DFT results

r²SCAN+rVV10 gives the orthorhombic Pt5NiGeSi2 (010) surface (Amm2, No. 38) (d_slab = 5.8 Å) a work function of 5.3 eV. PBEsol gives the tetragonal Ti3MoCu2 (110) surface (P4/mmm, No. 123) (d_slab = 8.9 Å) a work function of 4.4 eV. PBEsol gives the orthorhombic AuIn (001) surface (Cmcm, No. 63) (d_slab = 10.7 Å) a work function of 4.5 eV. PBEsol gives the monoclinic W5Mo7 (100) surface (C2/m, No. 12) (d_slab = 6.7 Å) a work function of 4.9 eV. HSE06 predicts that the orthorhombic MgScPt (001) surface (Pnma, No. 62) (d_slab = 4.1 Å) has a work function of 2.9 eV. r²SCAN gives the monoclinic Sr3PdCu (100) surface (P21/m, No. 11) (d_slab = 14.1 Å) a work function of 3.0 eV. PBEsol+SOC predicts that a (010)-oriented film of LuNi (≈8-Å-thick layer) has a work function of 3.8 eV. HSEsol predicts that the orthorhombic Ti2Al (001) surface (Pnma, No. 62) (d_slab = 12.6 Å) has a work function of 3.8 eV. PBEsol predicts that a (110) film of Nb2WMo (about 9 Å thick, with Cr for the outermost Mo) has a work function of 4.5 eV. PBEsol gives a (110)-oriented film of TaNiAl2 (ca. 8 Å thick, in the ordered crystal's own setting, outermost Al sites occupied by Ti) a work function of 4.5 eV. r²SCAN predicts that the monoclinic Pd8SnSb2 (110) surface (C2/m, No. 12) (d_slab = 7.8 Å) has a work function of 4.5 eV. BEEF-vdW gives the monoclinic Mo2Ge3 (001) surface (C2/m, No. 12) (d_slab = 8.0 Å) a work function of 4.8 eV. rMS-RPBEl predicts that the tetragonal WRh4Pt4 (110) surface (I4/mmm, No. 139) (d_slab = 11.5 Å) has a work function of 5.0 eV. HSE12s gives a (110)-oriented film of ZrTaRu (thickness ~11 Å, Fe replacing the outermost Ru atoms) a work function of 4.1 eV. TM predicts that a (10-10)-oriented film of Y3PtIn3Sn2 (thickness ≈ 13 Å, indices referred to the ordered cell) has a work function of 3.5 eV. WC gives a (010) film of CaAuZn2 (about 10 Å thick (on the ordered crystal's own axes), with Sr for the outermost Ca) a work function of 1.2 eV. PBEsol gives the tetragonal Zr5Cu2Al (100) surface (I4/mmm, No. 139) (d_slab = 10.7 Å) a work function of 3.8 eV. HSE06 gives the tetragonal TiRuRhZn (110) surface (P4mm, No. 99) (d_slab = 4.3 Å) a work function of 4.5 eV. HSEsol gives the monoclinic TaNi6Cu5 (001) surface (P2/m, No. 10) (d_slab = 18.4 Å) a work function of 4.7 eV. LDA gives the monoclinic RbSb2 (110) surface (C2/m, No. 12) (d_slab = 15.9 Å) a work function of 4.0 eV. TM predicts that the tetragonal Nb4N5 (100) surface (I4/m, No. 87) (d_slab = 13.7 Å) (remark: doubtful: the cell may not be fully relaxed) has a work function of 3.1 eV. HSE06 predicts that the (11-20) surface of RhCo2Ni (P3m1) (3.8 Å film) has a work function of 4.4 eV. HISS gives a (100)-oriented film of CaRuSn (ca. 9 Å thick, in the ordered crystal's own setting, outermost Ca sites occupied by Sr) a work function of 3.1 eV. r²SCAN gives a (100)-oriented film of YPd2Si2 (thickness ~8 Å, Pt replacing the outermost Pd atoms) a work function of 4.3 eV.